Calculated properties

crystal; symmetry; case; theory; remark; result
Cd2UO5; C2/c; holes; HSE06 + spin-orbit coupling; -; "Seebeck coefficient (1e+18 cm⁻³ doping, 300 K) 691 μV K⁻¹; Seebeck coefficient (1e+19 cm⁻³ doping, 300 K) 493 μV K⁻¹; Seebeck coefficient (1e+20 cm⁻³ doping, 300 K) 296 μV K⁻¹; Seebeck coefficient (1e+21 cm⁻³ doping, 300 K) 104 μV K⁻¹"
DySe2; P4/nmm; holes; r2SCAN + spin-orbit coupling; The undoped crystal's own electrons and holes change the coefficient by 10 μV/K or more up to 10²⁰ per cm³ at 300 K, up to 10²¹ at 600 K and up to 10²¹ at 900 K, and the second set's often at heavier doping and lower temperature too. Those values hang on the overlap, and on giving electrons and holes the same relaxation time. r2SCAN can close a real gap; "max. power factor/τ (T = 300 K) 0.10 ×10¹⁰ W/(m K² s); max. power factor/τ (T = 600 K) 0.043 ×10¹⁰ W/(m K² s); max. power factor/τ (T = 900 K) 0.11 ×10¹⁰ W/(m K² s)"
Ho2CuB4O10; P2_1/c; -; DFT (r2SCAN); -; "mean on-site interatomic force constant (IFC) for Ho 260 N/m; mean on-site interatomic force constant (IFC) for Cu 226 N/m; mean on-site interatomic force constant (IFC) for B 472 N/m; mean on-site interatomic force constant (IFC) for O 345 N/m"
double perovskite Ba2InTaO6; -; at 600 K; DFT (r2SCAN); -; "lattice thermal conductivity 3.2 W/(m·K); κ_L (isotopically pure) 3.2 W/(m·K); κ_lat (grain size 100 nm) 2.8 W/(m·K); phonon thermal diffusivity D_ph 1.2 mm²/s; isochoric heat capacity per unit volume 2.74 MJ/(m³ K); heat-capacity-weighted anharmonic phonon linewidth as a percentage of frequency 5.2"
Al2CO; R-3m; electrons; r2SCAN + spin-orbit coupling; -; "max. power factor/τ (T = 300 K) 2.4 ×10¹⁰ W/(m K² s); max. power factor/τ (T = 600 K) 6.7 ×10¹⁰ W/(m K² s); max. power factor/τ (T = 900 K) 12 ×10¹⁰ W/(m K² s)"
PtN2S2; C2/m; -; r2SCAN+rVV10 and r2SCAN; -; "strongest infrared line wavenumber 319 1/cm; integrated intensity of the strongest infrared absorption band 152 km/mol; sum of IR intensities 296 km/mol; maximum polar-mode LO frequency ω_LO 333 1/cm"
YSi3N5; P2_12_12_1; -; DFT (r2SCAN); -; "root mean square displacement (RMSD) of N along the crystallographic a axis at 298 K 0.072 Å; square root of the b-axis mean-square displacement of N at 298 K 0.073 Å; rms thermal displacement of N atoms parallel to c at 298 K 0.075 Å"
CrPS4; P-1; -; r2SCAN+rVV10; -; "root mean square displacement (RMSD) of Cr along the crystallographic a axis at 298 K 0.090 Å; square root of the b-axis mean-square displacement of Cr at 298 K 0.127 Å; rms thermal displacement of Cr atoms parallel to c at 298 K 0.123 Å; root mean square displacement (RMSD) of P along the crystallographic a axis at 298 K 0.094 Å; square root of the b-axis mean-square displacement of P at 298 K 0.126 Å; rms thermal displacement of P atoms parallel to c at 298 K 0.124 Å"